{"formula": "LiMg2InTe4", "sg": "I-42m, no. 121", "case": "(103) surface", "xc": "r2SCAN+rVV10", "surface energy per unit area [J/m2]": 0.56}
{"formula": "NbMo7", "sg": "P4/mmm, no. 123", "case": "(102) surface", "xc": "r²SCAN", "surface energy per unit area [J/m2]": 3.11}
{"formula": "ZnGa11N12", "sg": "P31m, no. 157", "case": "(20-21) surface", "xc": "r²SCAN", "surface energy per unit area [J/m2]": 2.07}
{"formula": "CdZnS2", "sg": "R32", "case": "(11-20) surface", "xc": "r2SCAN+rVV10", "surface energy per unit area [J/m2]": 0.38}
{"formula": "BaSrRhTaO6", "sg": "F-43m, no. 216", "case": "(111) surface", "xc": "r²SCAN", "remark": "may be polar", "surface energy per unit area [J/m2]": 1.57}
{"formula": "emplectite (BiCuS2)", "case": "(001) surface", "xc": "r2SCAN+rVV10", "surface energy per unit area [J/m2]": 0.40}
{"formula": "AgZn2InS4", "sg": "I-42m, no. 121", "case": "(101) surface", "xc": "r²SCAN", "surface energy per unit area [J/m2]": 0.52}
{"formula": "Na9Ag3BiNb3O16", "sg": "R3m", "case": "(11-20) surface", "xc": "r²SCAN", "surface energy per unit area [J/m2]": 0.87}
{"formula": "NiAs-type CuSn", "sg": "P6_3/mmc, no. 194", "case": "(21-30) surface", "xc": "r²SCAN", "surface energy per unit area [J/m2]": 0.79}
{"formula": "HfTiPd2", "sg": "I4/mmm", "case": "(100) surface", "xc": "r²SCAN", "surface energy per unit area [J/m2]": 1.75}
{"formula": "Ba2Cu2HfS5", "sg": "C2/m, no. 12", "case": "(10-1) surface", "xc": "r²SCAN", "surface energy per unit area [J/m2]": 0.37}
{"formula": "ordered InAs0.25P0.75", "sg": "P-43m, no. 215", "case": "(110) surface", "xc": "r2SCAN+rVV10", "surface energy per unit area [J/m2]": 0.80}
{"formula": "Rb2GeCl4", "sg": "Pnma, no. 62", "case": "(201) surface", "xc": "r2SCAN+rVV10", "surface energy per unit area [J/m2]": 0.23}
{"formula": "Ti3C", "sg": "P-3m1, no. 164", "case": "(10-13) surface", "xc": "GGA-PBEsol", "surface energy per unit area [J/m2]": 2.22}
{"formula": "BiFeO3", "sg": "P4mm", "case": "(201) surface", "xc": "r2SCAN+U+rVV10", "surface energy per unit area [J/m2]": 1.09}
{"formula": "ordered Sr3Ge0.75Si0.25O2", "sg": "I23, no. 197", "case": "(110) surface", "xc": "r²SCAN", "remark": "may be polar", "surface energy per unit area [J/m2]": 0.70}
{"formula": "Rb4CdW2O6F6", "sg": "R-3m, no. 166", "case": "(01-12) surface", "xc": "r2SCAN+rVV10", "surface energy per unit area [J/m2]": 0.37}
{"formula": "Ta2C", "sg": "P-3m1", "case": "(10-10) surface", "xc": "r²SCAN", "surface energy per unit area [J/m2]": 3.00}
{"formula": "Cs12Ag5BiCuV5Te24", "sg": "P1, no. 1", "case": "(012) surface", "xc": "r2SCAN+rVV10", "surface energy per unit area [J/m2]": 0.23}
{"formula": "TbSbTe", "sg": "P4/nmm, no. 129", "case": "(001) surface", "xc": "r2SCAN+rVV10", "surface energy per unit area [J/m2]": 0.52}
{"formula": "vanadium dioxyfluoride", "sg": "P2_1/c, no. 14", "case": "(100) surface", "xc": "r2SCAN+rVV10", "surface energy per unit area [J/m2]": 0.25}
{"formula": "BaAl2C2", "sg": "P-3m1, no. 164", "case": "(0001) surface", "xc": "r²SCAN", "surface energy per unit area [J/m2]": 0.73}
{"formula": "tantalum monoxide", "sg": "Pm-3m, no. 221", "case": "(111) surface", "xc": "GGA-PBEsol", "surface energy per unit area [J/m2]": 2.43}
{"formula": "Ba24AgN8F23", "sg": "Cm, no. 8", "case": "(001) surface", "xc": "r²SCAN", "surface energy per unit area [J/m2]": 0.33}